The etch step (*Si)2(*SiH)SiH + H2O(g) + H2O(g) → (*Si)2SiH(OH) + *SiH2 + H2O(g) (H2O breaking the Si-Si dimer bond, with a second H2O as the proton's relay) on Si(100)-(2×1):H with one H on each dimer atom (1.18 nm^2 surface supercell) was studied in transition-state theory on HSE06-D3(BJ)//r2SCAN+rVV10 (remark: r2SCAN+rVV10 missed its lab check on barriers), where its log10 of the rate constant (s⁻¹) from the adsorbed state at 25 °C equals -8.3, its log10 of the rate constant (s⁻¹) from the adsorbed state at 250 °C equals -0.5 and its log10 of the rate constant (s⁻¹) from the adsorbed state at 600 °C equals 3.5.
Within transition-state theory on r2SCAN+rVV10, the reaction O-H* + SiMe3(OEt) → O-SiMe3* + EtOH (first ligand exchange) on OH-terminated amorphous SiO2 (4.1 OH/nm²) (periodic surface cell, 1.45 nm²) (remark: this method missed its lab check on barriers; one patch of a glass that a learned potential made) is found to have a log10 of the rate constant in s⁻¹ from the adsorbed state at 100 °C of -6.4, a log10 of the rate constant in s⁻¹ from the adsorbed state at 200 °C of -2.6, a log10 of the rate constant in s⁻¹ from the adsorbed state at 300 °C of -0.1 and a log10 of the rate constant in s⁻¹ from the adsorbed state at 400 °C of 1.7.
Within transition-state theory on r2SCAN+rVV10, the reaction H* + H* → H2(g) (recombinative desorption) at two neighbouring rebonded atoms at a step's foot (Ge-H and Ge-H) on otherwise clean, 2×1-reconstructed (001) face of silicon with rebonded steps of type SB (periodic surface cell, 4.73 nm²) (remark: this method missed its lab check on barriers; a structure isn't fully relaxed; the steps were kept buckled, though a level form with spins is lower in some methods) is found to have a base-10 logarithm of the barrier-crossing rate constant in s⁻¹ at 400 °C of 2.3, a base-10 logarithm of the barrier-crossing rate constant in s⁻¹ at 600 °C of 4.9, a base-10 logarithm of the barrier-crossing rate constant in s⁻¹ at 800 °C of 6.4 and a base-10 logarithm of the barrier-crossing rate constant in s⁻¹ at 1000 °C of 7.5.